Compound; Symmetry; System; Method; Remark; Result
weberite-type InMgAg2F7; -; electrons; HSE06 with spin–orbit coupling; -; "Seebeck coefficient at 600 K (doping 1e+18 per cm³) -501 μV/K; Seebeck coefficient at 600 K (doping 1e+19 per cm³) -306 μV/K; Seebeck coefficient at 600 K (doping 1e+20 per cm³) -130 μV/K"
Ca3PCl3; Pm-3m; at 300 K; r2SCAN+rVV10; -; "frequency below which heat is carried (50%) 85 cm-1; frequency below which heat is carried (90%) 190 cm-1"
Ba3Mg2Cu2Sb4; P-3m1; -; r2SCAN with spin–orbit coupling; The undoped crystal's own electrons and holes change the coefficient by 10 μV/K or more up to 10¹⁹ per cm³ at 600 K and up to 10¹⁹ at 900 K, and the second set's often at heavier doping and lower temperature too. Those values hang on the gap, and on giving electrons and holes the same relaxation time. r2SCAN usually makes a gap too narrow. HSE06 gives these bands a gap of 0.56 eV; "undoped carriers of each sign (300 K) 6.1e+16 per cm³; undoped carriers of each sign (600 K) 2.9e+18 per cm³; undoped carriers of each sign (900 K) 1.4e+19 per cm³"
VInMg2N4; Pmn2_1, #31; electrons; r2SCAN with spin–orbit coupling; -; "highest power factor over relaxation time (300 K) 21 ×10¹⁰ W/(m K² s); highest power factor over relaxation time (600 K) 32 ×10¹⁰ W/(m K² s); highest power factor over relaxation time (900 K) 34 ×10¹⁰ W/(m K² s)"